Simulation summary

| Compound | Space group | System | Functional | Remark | Result |
|---|---|---|---|---|---|
| MgZn₃O₄(112̄0) surface | P3m1, no. 156 | 4.9 Å film | HSE06@PBE | - | ionization potential 7.31 eV |
| CdHgTe₂ | P4/mmm, no. 123 | - | r²SCAN | - | density of states within about 0.4 eV of the Fermi level 0.378 states/eV per atom |
| Hf3Zr3C2N2 | P1 | neutral N interstitial, 30-atom cell, from the pure elements | vdW-DF2 | doubtful: it includes the strain energy of another functional's geometry | defect formation energy -3.54 eV |
| Hf₄PtCd(1 0 0) surface | C2/m, no. 12 | 5.6 Å film | r²SCAN | - | density of states within about 0.2 eV of the Fermi level 1.916 states/eV per atom |